{"compound": "HfPdSi2", "space_group": "Pmc21", "system": "(010) surface, 13.9 Å film", "method": "DFT (PBEsol)", "density of states within about 0.2 eV of the Fermi energy [states/eV per atom]": 0.646}
{"compound": "In3AlO6", "space_group": "Imm2, no. 44", "method": "HSEsol", "electron effective mass [m₀]": 0.25}
{"compound": "Bi2PdSrO6", "space_group": "R3, no. 146", "system": "Na_Sr, 1 out of 4", "method": "HSE06 hybrid DFT", "remark": "doubtful", "calculated widest DOS gap near the Fermi level EF [eV]": 1.026}
{"compound": "hexagonal zinc monosulfide", "system": "Ta_Zn, 1 out of 18", "method": "r2SCAN+rVV10", "substitution energy E_sub [eV]": 3.49}
{"compound": "In5Te2SeS2", "space_group": "C2/m, no. 12", "system": "neutral Se_Te, supercell size: 30 atoms, reference: pure elements", "method": "optB88-vdW", "remark": "doubtful: it includes the strain energy of another functional's geometry", "defect formation energy [eV]": -0.53}
{"compound": "SnMn2F6", "space_group": "P-31m, no. 162", "system": "(11-20) slab, 11.1 Å slab", "method": "DFT (PBEsol)", "IP [eV]": 4.81}
{"compound": "AuPt8", "space_group": "I4/mmm, no. 139", "method": "AM05", "density of states within about 0.4 eV of the Fermi energy [states/eV per atom]": 1.500}
{"compound": "BiF3", "space_group": "Cmcm", "system": "(100) surface, 9.5 Å film", "method": "HISS+SOC", "remark": "doubtful: it includes the strain energy of another functional's geometry", "surface energy γ [J/m²]": 0.40}
{"compound": "Hf6GaP2", "space_group": "P-62m", "method": "r2SCAN meta-GGA", "length of lattice vector a [Å]": 7.148, "c-axis length [Å]": 3.755, "density [g/cc]": 12.02, "mean nearest-neighbour distance [Å]": 2.720, "shortest interatomic distance d_min [Å]": 2.628}
{"compound": "Ga2MgGeO6", "space_group": "C2/c, no. 15", "system": "(100) slab, 8.3 Å slab", "method": "HSE06 hybrid DFT", "calculated Eg (direct) [eV]": 4.369}
{"compound": "α-zirconium monosilicide", "space_group": "Pnma, no. 62", "system": "(110) slab, 9.9 Å slab", "method": "DFT-LDA", "remark": "doubtful: it includes the strain energy of another functional's geometry", "surface energy γ [J/m²]": 2.14}
{"compound": "Fe2NiSe4", "space_group": "C2/m, no. 12", "method": "DFT (PBEsol)", "shortest interatomic distance d_min [Å]": 2.301}